First-principles data

crystal, space group, case, functional, remark, result
amorphous In-Ga-Zn oxide (In:Ga:Zn = 1:3:6), -, "Zn atom (bonded to 5 O; 2.58 Å from the defect) at an O vacancy (charge 0; the missing O was bonded to 1 Ga and 2 Zn; nearest metals Zn at 1.6 Å, Ga at 1.6 Å, Zn at 2.2 Å, Zn at 2.6 Å and Ga at 3.3 Å)", LAK on r2SCAN geometries, such values missed their lab check; a learned potential made the glass, C_Q(⁶⁷Zn) 18.4 MHz
"adsorbed SiH3SiH2 on tetragonal MoSi2(112) (Si termination, 12.1 O/nm² preadsorbed)", -, supercell area of 1.24 nm², optB88-vdW//rev-vdW-DF2, the same calculation in rev-vdW-DF2 missed its lab check on clean surfaces; the surface itself rearranges; the layer has a lower arrangement that the search missed; may include a further rebuilding of the surface, formation energy ΔE_f with respect to gaseous SiH4 and H2 -0.47 eV; adsorption energy penalty vs. the clean surface (positive = weaker binding) 0.47 eV
Si, Fd-3m, "cleavage through a sheet of interstitial Li in the (111) plane, 1.95 Li per nm² or 1 per 4 primitive cells of the plane, neutral cell, cut between atomic planes 2.36 Å apart", DFT-r2SCAN, "not checked against measurements; may depend on the slab's thickness; less certain, as the guest may lift the face's reconstruction", "relaxed ΔW_sep per Li atom (bulk-to-surface E_seg, negative if embrittling) -1.34 eV; relative change in relaxed cleavage energy compared with the pristine crystal -13.8 %; relaxed cleavage energy (sum over both faces) 2.61 J m⁻²"
the first transition state in the aqueous cleavage of the Ga-O bond of Ga(OH)2(H2O)-OGa(OH)2(H2O) (a cluster model of Ga2O3) by H2PO4⁻, -, "3 further explicit waters, etchant at 1 mol/L, a path on which the metal first binds the new group; at this point: Ga-O forms", B3LYP-D4/C-PCM, -, Ga(central)–O(leaving) bond length 1.891 Å; abs(ν_imag) 75 cm^-1; interatomic distance r(Ga-O) for the developing bond 2.718 Å; bond angle between the attacking and departing groups 65 degrees
isolated neutral S–Lu atom pair, -, "lowest-lying state found, classical elastic scattering, repulsive part of the interaction, Lu initially at rest, vs. S lab kinetic energy", scalar-relativistic r2SCAN, not checked against measurements, nuclear stopping cross section at 118 eV 123 eV Å²; nuclear stopping cross section at 355 eV 229 eV Å²; nuclear stopping cross section at 1183 eV 401 eV Å²; nuclear stopping cross section at 3550 eV 620 eV Å²
aqueous [Sc(OH)2(H2O)4]⁺, -, "octahedral, singlet", ωB97M-V/SMD//B3LYP-D4 with no outer waters, a structure keeps a stray imaginary mode, highest occupied MO energy -10.821 eV; LUMO energy (may be a diffuse state) 0.412 eV; implicit-solvent free energy of solvation -425.8 kJ mol⁻¹; electric dipole moment μ (centre-of-mass origin) 16.41 D
gaseous BClBr2, -, name: dibromochloroborane, CCSD(T)//ωB97X-D3(BJ), -, vertical ionisation energy (VIE) 10.83 eV; IE_ad 10.53 eV
bare (111)-oriented copper surface, -, "Si atom (bonded to 3 H, and to 3 Cu of the surface) of intact adsorbed Si2H6, surface coverage 1.14 nm⁻²", r2SCAN on r2SCAN+rVV10 geometries, "partly dissociated, with a bond stretched by over 18%; at best metastable, as a reacted form is lower", ground-state QTAIM charge of Si 1.74 e; Bader charge of Si with the core hole (hole charge included) 0.64 e; adsorbate Bader electron gain in the core-hole state (overstates charge transfer) 1.07
amorphous InGaZnO4 of low density (5.24 g/cm³), -, "Ga atom (neighbours O at 1.82, 1.86 and 1.94 Å; H at 1.62 Å; nearest metal Ga at 2.94 Å; 1.62 Å from the defect) at interstitial H (charge -1; as H on metal; nearest metals Ga at 1.6 Å, Zn at 1.8 Å, Ga at 3.0 Å, Zn at 3.2 Å and Ga at 3.3 Å)", LAK on r2SCAN geometries, such values missed their lab check; a learned potential made the glass; usually not the lowest form at this charge, ⁷¹Ga NMR quadrupolar coupling parameter C_Q 32.3 MHz; quadrupolar asymmetry parameter η_Q 0.19
alpha-quartz silica, No. 154, As_O defect, DFT-HSE06, the host's gap may be too narrow; not checked against measurements, (-1/0) acceptor level above the valence band 5.15 eV; (-1/0) acceptor level below the conduction band 2.67 eV
the reaction NH3* + Cl* → NH2* + HCl* on N/Ti-terminated TiN(100), -, -, RPBE//rev-vdW-DF2, "freeing the products takes more than this barrier; a lower minimum lies just before the saddle; no saddle, and the path may rise further; a reactant or product has no intact minimum", "forward barrier on the proposed reaction coordinate, measured from the reactants adsorbed apart from each other 1.88 eV"
IrAl, Pm-3m, "free-standing 0.57 nm diameter [111] nanowire, 10 atoms per repeat, as Al5Ir5", DFT-r2SCAN, -, mean bond-length relaxation (d_relaxed − d_ideal)/d_ideal from the ideal cut -2.8 %; max. NW cross-sectional width (nucleus to nucleus) 4.6 Å
interstitial H in amorphous In-Ga-Zn oxide (In:Ga:Zn = 1:4:1), -, -, HSE06 (relaxed in HSE06), "a learned potential made the glass; not checked against measurements; some of its traps are shallow in r2SCAN, and may ionise in a larger cell", site-to-site standard deviation of the energy difference between the OH configuration with two adjacent trapped electrons and the hydride configuration (q = -1) 0.53 eV
sulfur substituted for one aluminum atom 5.5 Å beneath the aluminum-terminated (110) surface of gamma TiAl, -, orientation given in four-atom-cell notation, r2SCAN+rVV10 on rescaled rev-vdW-DF2 geometries, the same calculation in rev-vdW-DF2 missed its lab check on pure metals; the slab may have a lower magnetic state, S_Al defect formation energy with chemical potentials from gas-phase H2S minus H2 for S and the elemental solid for Al 0.38 eV
CHCC(CH)CHC* dissociation into CHCCHC* and CHC* on Ru(10-15), -, -, RPBE//rev-vdW-DF2, not checked against measurements, reaction energy with each species adsorbed separately -0.95 eV
non-crystalline In-Zn oxide of metal composition In:Zn = 1:2, -, "Zn atom (neighbours O at 1.93, 1.97 and 1.99 Å; nearest metal Zn at 2.85 Å; 1.74 Å from the defect) with the most spin in its sphere at an O vacancy (charge +1; the missing O was bonded to 2 In and 1 Zn; nearest metals Zn at 1.7 Å, In at 2.1 Å, In at 2.1 Å, Zn at 2.9 Å and Zn at 3.2 Å)", DFT-r2SCAN, not checked against measurements; a learned potential made the glass; the isotropic part lacks core polarization; this form is never the stable one in HSE06, zinc-67 isotropic hyperfine constant 158 MHz; principal ⁶⁷Zn HFCC (smallest in magnitude) 150 MHz; ⁶⁷Zn hyperfine tensor eigenvalue of second-largest magnitude 152 MHz; zinc-67 principal hyperfine parameter A of largest magnitude 173 MHz